When the (111) facet of L12 Co3Pt (4.2 Å film) is calculated with PBEsol, the average nearest-neighbour interatomic distance is 2.416 Å, the vertical distance between the film's topmost and bottommost nuclei is 2.087 Å and the shortest interatomic distance is 2.380 Å.
We ran rev-vdW-DF2 on a 2D sheet of monoclinic Sb2SeTe2 [Cm, #8] (2 layers) and found that its average nearest-neighbour interatomic distance is 2.953 Å, its thickness between the outermost atoms is 17.37 Å and its average layer spacing d_avg is 10.01 Å.
We ran PBE on the (100) facet of MnP-type PdSn (9.3 Å film) and found that its average nearest-neighbour interatomic distance is 2.705 Å, its vertical distance between the film's topmost and bottommost nuclei is 8.351 Å and its shortest interatomic distance is 2.659 Å.
When the (11-20) facet of trigonal Zn3SSe2 [P3m1, #156] (6.0 Å film) is calculated with PBE, the average nearest-neighbour interatomic distance is 2.367 Å, the vertical distance between the film's topmost and bottommost nuclei is 4.386 Å and the shortest interatomic distance is 2.280 Å.
When the (10-10) surface of wurtzite GaAs [P63mc] (14.1 Å film) is calculated with PBE, the average nearest-neighbour interatomic distance is 2.470 Å, the vertical distance between the film's topmost and bottommost nuclei is 12.28 Å and the shortest interatomic distance is 2.403 Å.
When the (110) facet of monoclinic CaBrCl [P2/m, #10] (10.6 Å film) is calculated with r2SCAN, the average nearest-neighbour interatomic distance is 2.753 Å, the vertical distance between the film's topmost and bottommost nuclei is 9.269 Å and the shortest interatomic distance is 2.652 Å.
When the (101) facet of ThCr2Si2-type BaNi2As2 (11.6 Å film) is calculated with PBEsol, the average nearest-neighbour interatomic distance is 2.484 Å, the vertical distance between the film's topmost and bottommost nuclei is 10.59 Å and the shortest interatomic distance is 2.250 Å.
When the (001) facet of α-cristobalite SiO2 [P4_12_12, #92] (7.1 Å film) is calculated with PBE, the average nearest-neighbour interatomic distance is 1.599 Å, the vertical distance between the film's topmost and bottommost nuclei is 6.320 Å and the shortest interatomic distance is 1.533 Å.
When the (111) surface of L12 Fe3Ni [Pm-3m] (8.3 Å film) is calculated with PBE, the average nearest-neighbour interatomic distance is 2.518 Å, the vertical distance between the film's topmost and bottommost nuclei is 6.235 Å and the shortest interatomic distance is 2.517 Å.
When the (001) surface of rutile VO2 [P42/mnm] (4.2 Å film) is calculated with PBEsol, the average nearest-neighbour interatomic distance is 1.799 Å, the vertical distance between the film's topmost and bottommost nuclei is 2.709 Å and the shortest interatomic distance is 1.792 Å.
When a (110)-cut slab of GaP (about 8 Å thick, with As for the outermost P) is calculated with PBEsol, the average nearest-neighbour interatomic distance is 2.348 Å, the thickness between the outermost atoms is 6.499 Å and the minimum distance d_min from a substitution site to any atom in the rest of the slab is 2.397 Å.
We ran PBE on the (11-20) surface of CoPtSi4 [R-3m] (3.9 Å film) and found that its average nearest-neighbour interatomic distance is 2.302 Å, its vertical distance between the film's topmost and bottommost nuclei is 2.026 Å and its shortest interatomic distance is 2.257 Å.
When the (100) facet of orthorhombic Ti2CoNiSi2 [Pmn2_1, #31] (7.3 Å film) is calculated with PBE, the average nearest-neighbour interatomic distance is 2.346 Å, the vertical distance between the film's topmost and bottommost nuclei is 5.948 Å and the shortest interatomic distance is 2.251 Å.
We ran PBEsol on the (010) facet of monoclinic SiGe2N4 [P2_1/m, #11] (4.5 Å film) and found that its average nearest-neighbour interatomic distance is 1.745 Å, its vertical distance between the film's topmost and bottommost nuclei is 3.763 Å and its shortest interatomic distance is 1.630 Å.
We ran r2SCAN on the (001) facet of neighborite (NaMgF3) (10.7 Å film) and found that its average nearest-neighbour interatomic distance is 2.010 Å, its vertical distance between the film's topmost and bottommost nuclei is 9.755 Å and its shortest interatomic distance is 1.887 Å.
We ran PBE on the (010) facet of monoclinic Sc3InN4 [C2/m, #12] (4.9 Å film) and found that its average nearest-neighbour interatomic distance is 2.188 Å, its vertical distance between the film's topmost and bottommost nuclei is 3.395 Å and its shortest interatomic distance is 2.091 Å.
We ran PBE on a (001)-cut slab of AuSn4 (about 10 Å thick, with Pb for the outermost Sn) and found that its average nearest-neighbour interatomic distance is 2.845 Å, its thickness between the outermost atoms is 9.041 Å and its minimum distance d_min from a substitution site to any atom in the rest of the slab is 2.854 Å.
When a (0001)-cut slab of Fe3Ni2 (about 8 Å thick ({111} on the underlying cubic axes), with Mo for the outermost Fe) is calculated with PBE (remark: doubtful), the average nearest-neighbour interatomic distance is 2.369 Å, the thickness between the outermost atoms is 7.217 Å and the minimum distance d_min from a substitution site to any atom in the rest of the slab is 2.370 Å.
We ran PBEsol on the (101) surface of AgO [P42/mmc] (8.3 Å film) and found that its average nearest-neighbour interatomic distance is 2.046 Å, its vertical distance between the film's topmost and bottommost nuclei is 6.568 Å and its shortest interatomic distance is 2.004 Å.
We ran PBEsol on the (001) facet of tetragonal NiCu2 [I4/mmm, #139] (10.6 Å film) and found that its average nearest-neighbour interatomic distance is 2.463 Å, its vertical distance between the film's topmost and bottommost nuclei is 8.716 Å and its shortest interatomic distance is 2.451 Å.
When the (001) facet of monoclinic MgTiO3 [C2/m, #12] (5.9 Å film) is calculated with PBE, the average nearest-neighbour interatomic distance is 1.907 Å, the vertical distance between the film's topmost and bottommost nuclei is 4.392 Å and the shortest interatomic distance is 1.890 Å.
When the (100) facet of orthorhombic AgCuNiSn [Pmn2_1, #31] (8.7 Å film) is calculated with PBEsol, the average nearest-neighbour interatomic distance is 2.587 Å, the vertical distance between the film's topmost and bottommost nuclei is 6.820 Å and the shortest interatomic distance is 2.509 Å.
We ran PBEsol on the (11-20) facet of trigonal ZrTaNb2N4 [P3m1, #156] (4.5 Å film) and found that its average nearest-neighbour interatomic distance is 2.029 Å, its vertical distance between the film's topmost and bottommost nuclei is 2.995 Å and its shortest interatomic distance is 1.963 Å.
When the (10-10) facet of trigonal Co2PtSi6 [P-3m1, #164] (13.2 Å film) is calculated with PBEsol, the average nearest-neighbour interatomic distance is 2.283 Å, the vertical distance between the film's topmost and bottommost nuclei is 11.97 Å and the shortest interatomic distance is 2.216 Å.
When the (001) facet of cubic Na3AsS4 [I-43m, #217] (7.0 Å film) is calculated with PBEsol, the average nearest-neighbour interatomic distance is 2.424 Å, the vertical distance between the film's topmost and bottommost nuclei is 6.271 Å and the shortest interatomic distance is 2.172 Å.
We ran PBE on the (100) surface of Pt2Ni3 [C2/m] (7.5 Å film) and found that its average nearest-neighbour interatomic distance is 2.557 Å, its vertical distance between the film's topmost and bottommost nuclei is 6.476 Å and its shortest interatomic distance is 2.534 Å.
We ran r2SCAN on the (11-20) facet of hexagonal HfSe [P-6m2, #187] (5.2 Å film) and found that its average nearest-neighbour interatomic distance is 2.694 Å, its vertical distance between the film's topmost and bottommost nuclei is 4.055 Å and its shortest interatomic distance is 2.675 Å.
We ran r2SCAN on the (100) facet of orthorhombic In3PAsSb [Imm2, #44] (8.7 Å film) and found that its average nearest-neighbour interatomic distance is 2.621 Å, its vertical distance between the film's topmost and bottommost nuclei is 7.231 Å and its shortest interatomic distance is 2.531 Å.
When the (110) facet of orthorhombic TaMoCo2 [Pmmm, #47] (4.3 Å film) is calculated with PBEsol, the average nearest-neighbour interatomic distance is 2.484 Å, the vertical distance between the film's topmost and bottommost nuclei is 2.488 Å and the shortest interatomic distance is 2.471 Å.
We ran PBEsol on the (11-20) surface of rhombohedral BiAlO3 [R3c] (5.4 Å film) and found that its average nearest-neighbour interatomic distance is 1.867 Å, its vertical distance between the film's topmost and bottommost nuclei is 3.838 Å and its shortest interatomic distance is 1.755 Å.
We ran PBE+D3(BJ) on a 2D sheet of β-GaS (1 layer) and found that its average nearest-neighbour interatomic distance is 2.357 Å, its thickness between the outermost atoms is 4.671 Å and its lattice parameter a is 3.606 Å.
When the (010) surface of marcasite-type RuSb2 [Pnnm] (16.7 Å film) is calculated with r2SCAN, the average nearest-neighbour interatomic distance is 2.613 Å, the vertical distance between the film's topmost and bottommost nuclei is 15.44 Å and the shortest interatomic distance is 2.508 Å.